Calculated properties

We ran LDA on r2SCAN+rVV10 geometries on a free-standing (101) film of 2 cation layers cut from tetragonal (P42/nmc) HfO2 (indexed on a 3.6 × 3.6 × 5.2 Å cell, in-plane lattice relaxed, with areas as cut, bare) (remark: not checked against measurements) and found that its ΔE_bulk of the parent phase relative to the m-phase (P21/c) is 114.6 meV per cation.